First-principles data

When the gas-phase dissociation GaMe(OAc) → Ga(OAc) + CH3 is calculated with B2GP-PLYP-D3(BJ)//ωB97X-D3(BJ) (remark: not checked against measurements), the bond dissociation energy at 0 K is 1.03 eV.

We ran rev-vdW-DF2 on the reaction CH2CH* → CH2* + CH* on Al-terminated γ-TiAl(110) (remark: this method missed its lab check) and found that its transition-state energy relative to the adsorbed reactant is 0.87 eV.

When Li in an interstitial position (Li<sub>i</sub>) in quartz (SiO<sub>2</sub>) in #154 (charge 0, spin 1/2, about C1 symmetry, nucleus: O with 2 Si at 1.61 to 1.75 Å and 1 Li at 1.86 Å, 1.75 Å from the atom with the most spin) is calculated with r2SCAN on HSE06 geometries (remark: this charge is never the stable one; its structure isn't quite that of the measured centre; in a test radical the isotropic part was over 25% off the all-electron value), the Fermi contact hyperfine coupling a<sub>iso</sub> of ¹⁷O is -12.0 MHz and the ¹⁷O axial hyperfine parameter b with A∥ = a + 2b is -0.97 MHz.

When Pt on Si's site in β-Si3N4 in P63/m (charge 0, atom: Si with 4 N at 1.71 to 1.81 Å, 3.5 Å from the defect) is calculated with PBEsol ΔSCF on r2SCAN geometries (remark: such values missed their lab check; the frozen core may make Si's shifts 10 to 20% too large), the ΔBE(Si 2p) vs. defect-free bulk is 0.33 eV.

When SiH2I2 adsorbed on Si-terminated tetragonal MoSi2(112) is calculated with optB88-vdW//rev-vdW-DF2 (remark: the same calculation in rev-vdW-DF2 missed its lab check on binding energies), the harmonic free energy of adsorption at 10 Pa and 200 °C is 0.58 eV, the harmonic free energy of adsorption at 10 Pa and 300 °C is 0.84 eV and the harmonic free energy of adsorption at 10 Pa and 400 °C is 1.09 eV.

We ran scalar-relativistic MP2 on an isolated neutral Co–La atom pair (lowest electronic state found, head-on collision, by centre-of-mass energy) (remark: not checked against measurements; less sure, as one determinant describes the pair poorly; far from CCSD(T), as second order isn't enough) and found that its distance of closest approach at 1 eV is 1.527 Å, its distance of closest approach at 3 eV is 1.494 Å, its distance of closest approach at 10 eV is 1.408 Å and its distance of closest approach at 30 eV is 1.263 Å.

We ran PBE0-D3(BJ) on a saddle from the learned potential OrbMol-v2 on the gas-phase oxidative addition Ir(MeCp) + CH4 → IrH(MeCp)(CH3) (remark: not checked against measurements; DFT didn't confirm this saddle; strong spin-orbit coupling is left out) and found that its transition-state electronic energy relative to the separated reactants (triplet path, step 1 of 2) is 5.2 kJ/mol.

When the decomposition of surface-bound Al(C2H5)Cl2 to surface-bound AlCl2 and C2H5 on aluminum-terminated Al3Ta(110) is calculated with rev-vdW-DF2 (remark: the saddle is mainly another motion than the bond's breaking), the Al–C distance in the transition state, breaking bond is 3.35 Å, the ν<sub>imag</sub> of the transition state (magnitude, slab frozen) is 30 cm-1, the q<sub>ads</sub>(TS), net Bader charge is -1.14 e and the ZPE correction to the forward barrier is -0.01 eV.

When dissociative electron capture by MoS yielding Mo⁻ + S in the gas phase is calculated with ωB97M-V//ωB97X-D3(BJ) (remark: not checked against measurements), the reaction threshold energy from thermochemistry at 0 K is 3.03 eV.

When an O atom (bonded to 4 Zn at 1.94 to 2.28 Å) in amorphous In-Zn oxide (In:Zn = 1:3) (defect-free, quenched sample 4) is calculated with HSE06 on r2SCAN geometries (remark: such values missed their lab check; a learned potential made the glass), the ¹⁷O C_Q is 3.61 MHz.

When Au in an interstitial position (Au<sub>i</sub>) in 4H-SiC in #186 (in the lowest form on its migration path) is calculated with DFT (r2SCAN) (remark: a rival form or path lies close; not checked against measurements), the charge-state +1 relaxation volume, Fermi level pinned to the valence band edge is 21.8 Å³ and the defect relaxation volume in charge state +1 at E<sub>F</sub> = E<sub>CBM</sub> is 22.2 Å³.

We ran DFT (PBEsol) on a substitutional H impurity at the As site (HAs) in GaAs (charge -2, H relaxed off the site, like an interstitial beside a vacancy) (remark: from a small supercell, whose images affect the defect strongly; rough, as an atom is too loosely held to be harmonic; rough, as it relaxed to another structure than r2SCAN's; that move may be an artifact of one k-point; rough, as its distortion may be an artifact of one k-point) and found that its H self-force constant along the softest principal axis is 0.6 eV/Å², its intermediate principal value of the onsite force-constant tensor Φ<sub>ii</sub> of the hydrogen atom is 1.4 eV/Å² and its maximum principal value of the onsite force-constant tensor Φ<sub>ii</sub> of the hydrogen atom is 9.2 eV/Å².

When layered hexagonal phase of GaN containing magnesium at 33.3% and niobium at 16.7% of the cation sites, constrained to stay flat (stress-free, one quasi-random Ga24Mg16Nb8N48 cell) is calculated with DFT (PBEsol) (remark: not checked against measurements), the E − E<sub>wz</sub> is 101.4 meV per formula unit.

When one CH4 molecule in a-Si<sub>4</sub>O<sub>5</sub>N<sub>2</sub> (at one cell's bottleneck, in a ring of 8 Si, 3 N and 5 O atoms, centred 1.9 Å from the nearest atom of the undisturbed glass, closest contact H to O 2.10 Å) is calculated with r2SCAN on r2SCAN+rVV10 geometries (remark: not checked against measurements; a learned potential made the glass), the bottleneck energy of the easiest permeation path through the glass, relative to the permeant in vacuum is 1.93 eV and the overall diffusion barrier along the optimal minimum-energy path (MEP) through the glass, referenced to the lowest-energy site is 1.71 eV.

When dicobalt hexacarbonyl tert-butylacetylene adsorbed on bare bixbyite In2O3(111) (coverage 0.56 per nm², reacted: 2 of its C on 1 O, 1 of its Co on 1 O, 2 of its O on 1 In, rearranged, and in the adsorbate 2 Co-C bonds opened and 1 C-C, 1 Co-O and 1 Co-C bonds formed, and in the surface 3 In-O bonds opened) is calculated with RPBE-D3//r2SCAN+rVV10 (remark: not checked against measurements; electrons probably enter the slab's conduction band, so it's sensitive to the cell and method; other products may be lower), the energy change on reactive adsorption of the gas-phase molecule (negative if exothermic) is -2.04 eV.

When the band of the symmetric N-H stretch of NH2 bonded to two Ru (one mode per cell) at the reacting site after the step NH3 → NH2* + H* (NH3 dissociates at a bond to H) on bare Ru(0001) (1.0 nm² cell) is calculated with r2SCAN+rVV10 (remark: the product may have lower forms), the mean length of the bonds involved in the stretch is 1.017 Å and the interatomic force constant along the bond axis, from the Cartesian Hessian is 39.7 eV/Å².